We ran HSE on low-density amorphous InGaZnO4 (4.75 g/cm³) with one O atom replaced by N (O site, original bond lengths 1.84 Å (Ga), 2.04 Å (In), 2.11 Å (In)) (remark: a learned potential made the glass; not checked against measurements, and a related check on crystals missed; the RPA puts such levels lower in energy; one site in one model) and found that its transition level below conduction band (+1/-1) is 0.59 eV.